Simulation summary

[DFT (PBEsol)] Al3NP2 (P3m1), +0.8% biaxial strain in the (11-20) plane (remark: without LO-TO splitting): top zone-centre optical mode = 657 cm-1